DFT results

A Zn atom (neighbours O at 1.92, 1.94, 1.96 and 2.02 Å; nearest metal Ga at 2.70 Å; 2.36 Å from the defect) at interstitial H (charge 0; as H on metal; nearest metals Zn at 1.7 Å, Zn at 1.7 Å, Zn at 2.4 Å, Ga at 3.0 Å and Ga at 3.3 Å) in amorphous gallium-zinc oxide (1:5 Ga:Zn) was studied in LAK on r²SCAN geometries (remark: a learned potential made the glass; the isotropic part lacks core polarization; this form is never the stable one in HSE06), where its isotropic HFCC of ⁶⁷Zn equals -8.0 MHz, its ⁶⁷Zn hyperfine coupling A<sub>xx</sub> (smallest-magnitude principal value) equals -7.4 MHz, its ⁶⁷Zn HFC tensor principal value of intermediate magnitude equals -8.2 MHz and its principal value of A(⁶⁷Zn) with the largest magnitude equals -8.4 MHz.
C on Al's site next to a vacancy of O in alpha-Al2O3 in R-3c (in its lowest form at each charge) was studied in DD-r²SCAN (remark: not checked against measurements), where its relaxation volume in charge state +1 with the Fermi level at the valence band maximum equals 1.1 Å3, its relaxation volume at charge +1, Fermi level at the bottom of the conduction band equals 9.2 Å3, its dE_f/dε_∥ ((001) biaxial strain, tension positive, charge state +1, E<sub>F</sub> = E<sub>VBM</sub>) equals 173 meV/%, its strain derivative of the defect formation energy for uniaxial stress along [100] (tensile strain positive), charge state +1, E<sub>F</sub> at the VBM, minimum over defect orientations equals 43 meV/% and its strain coefficient of the formation energy (tension positive) for uniaxial loading along [100] with free lateral relaxation, most positive over orientations, charge +1, Fermi level at E<sub>V</sub> equals 74 meV/%.
the carbon-depositing step CC(CF<sub>3</sub>)O* → CF<sub>3</sub>CO* + C* on the (0001) face of ruthenium was studied in r²SCAN+rVV10//rev-vdW-DF2 (remark: the same calculation in rev-vdW-DF2 missed its lab check), where its energy barrier for the surface reaction from the adsorbed initial state equals 0.55 eV.
Within r²SCAN+rVV10, the reaction NH2* + aniline → NHPh* + NH3 (surface group's replacement) on β-Si3N4(10-10) with 4.5 NH2 and 4.5 NH per nm² (1.32 nm² cell) is found to have a ΔE<sub>ZPE</sub> for the forward barrier from the adsorbed state of -0.01 eV, a zero-point energy correction to the transition-state energy relative to the separated reactants of 0.01 eV, a change in zero-point energy upon adsorption, before any reaction of 0.01 eV and a ZPE correction to the reaction energy from separated reactants to separated products of -0.08 eV.
An H atom (of a hydroxyl; nearest O at 0.966 and 2.37 Å; its O has Ga at 1.81 Å (which has 4 O), Zn at 1.98 Å (4 O)) at interstitial H (charge +1; as a hydroxyl; nearest metals Ga at 2.4 Å, Zn at 2.6 Å, Ga at 3.2 Å, In at 3.2 Å and Ga at 3.4 Å) in amorphous InGaZnO4 of low density (4.75 g/cm³) was studied in LAK on r²SCAN geometries (remark: such values missed their lab check, which had only other elements; a learned potential made the glass; includes a lasting rearrangement of the glass), where its ²H NMR quadrupolar coupling parameter C_Q equals 0.295 MHz and its quadrupole asymmetry parameter η equals 0.08.
ZnF<sub>2</sub>/Rh(111) was studied in detailed balance with unit sticking on r²SCAN+rVV10//rev-vdW-DF2 (remark: the same calculation in rev-vdW-DF2 missed its lab check on binding energies; some starts fell apart, so it may be short-lived; the slab's lower magnetic state isn't used), where its log10 of the desorption rate constant in s⁻¹ at 200 °C equals -2.8, its log10 of the desorption rate constant in s⁻¹ at 300 °C equals 0.2 and its log10 of the desorption rate constant in s⁻¹ at 400 °C equals 2.3.
A Ga atom (bonded to 4 O; 2.28 Å from the defect) at an O vacancy (charge +2; the missing O was bonded to 3 Ga; nearest metals Ga at 2.0 Å, Ga at 2.2 Å, Ga at 2.3 Å, Ga at 3.2 Å and Ga at 3.9 Å) in amorphous In-Ga oxide (In:Ga = 1:5) was studied in LAK on r²SCAN geometries (remark: such values missed their lab check; a learned potential made the glass), where its ⁷¹Ga NMR quadrupolar coupling parameter C_Q equals -32.2 MHz.
The reaction SiMe3(NMe2) → C5H14NSi* + H* (by C-H scission, on the surface's metal atoms; SiMe3(NMe2) = (dimethylamino)trimethylsilane) on Cu(100), with half a layer of Cl in fourfold hollows (c(2×2)) (1.01 nm² cell) was studied in r²SCAN+rVV10 (remark: this method missed its lab check on barriers), where its ΔE‡ (from the adsorbed state) equals 1.56 eV and its E<sub>TS</sub> − E(separated reactants) equals 0.98 eV.
Within PBEsol ΔSCF on r²SCAN+rVV10 geometries, an N atom (bonded to 2 C, and to Ta of the surface) of intact adsorbed pyridine on clean, distorted cubic TaN(100) surface (coverage 0.65 per nm²) (remark: not checked against measurements; the thin slab distorts; the surface is metastable, as it has a lower form; the slab is probably too thin, so it may be 0.4 eV off) is found to have a core-level N 1s binding-energy shift (relative to N bonded to 2 C in gaseous pyridine, after adding the adsorbate-free surface's work function) of -2.79 eV.
Within PBE0-D3(BJ) on r²SCAN+rVV10 geometries, the reaction Si-Si + HF → Si-F + H-Si of one molecule with one Si-Si bond in amorphous Si<sub>52</sub>N<sub>56</sub>H<sub>16</sub> (a model of Si-rich SiN:H at 13 at.% H concentration) (at one 2.33 Å bond picked as typical, with the attacked Si bonded to 3 N and 1 Si, and the leaving Si to 2 N and 2 Si at angles of 102°, 111° and 134° to the bond) (remark: the glass is a bond-switching model) is found to have a calculated band gap E<sub>g</sub> at Γ of the pristine host (no molecule present) of 3.99 eV, a calculated band gap E<sub>g</sub> of the simulation cell (Γ point, pre-reactive complex) of 3.99 eV, a calculated transition-state band gap at Γ of 4.19 eV and a calculated supercell band gap at Γ in the product state of 4.09 eV.
An I atom (in HfI3; bonded to Hf; accepting an H bond from O; one of 3 alike) of the adsorbed product of the step O-H* + HfI4 → O-HfI3* + HI on α-cristobalite SiO2(101) with 4.9 single silanols per nm² (coverage 0.61 per nm²) was studied in PBEsol ΔSCF on r²SCAN+rVV10 geometries (remark: its lab check passed, but had no case like this; the product may have lower forms), where its I 3d5/2 binding energy (referenced to the vacuum level of the adsorbate-free surface, calibrated to one measured line) equals 625.33 eV.
A Si atom (in C3H9Si; bonded to 3 C, and to Pt of the surface) of reacted SiMe3Cl (split into C3H9Si (on Pt) and Cl (on Pt)) on pristine Pt(111) (coverage 0.94 per nm²) was studied in PBEsol ΔSCF on r²SCAN+rVV10 geometries (remark: not checked against measurements; other products may be lower), where its Si 2p3/2 core-level shift relative to Si bonded to 3 C and Cl in gas-phase SiMe3Cl (adsorbate-free surface's work function added) equals -1.97 eV.
Within r²SCAN on r²SCAN+rVV10 geometries, a freestanding (110)-oriented film of TiO<sub>2</sub> in the α-PbO<sub>2</sub> structure (Pbcn, 3 cation layers thick) (indexed on a 4.5 × 5.5 × 4.9 Å cell, bare) (remark: not checked against measurements) is found to have a surface energy γ (mean of both faces) of 1.13 J/m² and a size of the vacuum-level shift from one face to the other of 0.00 eV.
Within r²SCAN+rVV10//rev-vdW-DF2, ScCl<sub>2</sub>* + H* -> ScCl* + HCl* on Al/Sc-terminated Al<sub>3</sub>Sc (111) (remark: the same calculation in rev-vdW-DF2 missed its lab check; only an estimate, as no saddle converged) is found to have an energy barrier measured from the isolated adsorbed reactants of 3.03 eV.
Within r²SCAN-D4//ωB97X-D3(BJ), e + CoCl<sub>2</sub>(pyridine) → CoCl(pyridine) + Cl⁻ (dissociative attachment, gas phase) (py: pyridine) (remark: not checked against measurements) is found to have a thermochemical threshold at 0 K of 0.13 eV.
Within transition-state theory on optB88-vdW//r²SCAN+rVV10, the reaction C6H6N* + H2 → aniline + H* at a full inhibitor layer of aniline (bound by aniline → C6H6N* + ½ H2; 2.0 per nm²) on bare W(110) (1.48 nm² cell, gas at 10 Pa) (remark: r2SCAN+rVV10 missed its lab check on layers' densities and losses; a barrierless path may exist; includes a rearrangement of the surface; the adsorbed molecule has a nearly broken bond; the saddle covers only part of the step) is found to have an activation energy for reaction out of the adsorbed state from the Arrhenius equation at 250 °C of 0.17 eV and a log10(k/s⁻¹) from the adsorbed state at 250 °C of 11.3.